Computed values

[band alignment in G0W0 (on r2SCAN's bands)] (10-1)-oriented Ge₂SiSe₆ surface (C2/c, No. 15) (remark: about 0.4 eV more on a face of like energy): G0W0 conduction band offset at the most stable surface relative to rutile TiO₂ = 0.22 eV
[band alignment in G0W0 (on r2SCAN's bands)] (100)-oriented AlDyO₃ surface (Pnma, No. 62) (remark: about 0.4 eV more on a face of like energy; 4f levels left out): G0W0 conduction band offset at the most stable surface relative to rutile TiO₂ = 4.66 eV
[band alignment in G0W0 (on r2SCAN's bands)] (001)-oriented Pr₂CaTe₄ surface (I-42d, No. 122) (remark: about 0.5 eV more on a face of like energy; 4f levels left out): G0W0 conduction band offset at the most stable surface relative to rutile TiO₂ = 1.53 eV